DFT results

Within RPBE on rescaled rev-vdW-DF2 geometries, Co/Si-terminated CoSi(100) with B in a subsurface interstitial position (1.3 B atoms/nm², most stable site up to 2.15 Å deep) (remark: the same calculation in rev-vdW-DF2 missed its lab check on pure metals; a host atom moved far off its site; metastable, as a structure with a displaced host atom lies lower; reference state: run without spin, though it may be magnetic) is found to have an energy relative to the B adatom of 0.32 eV.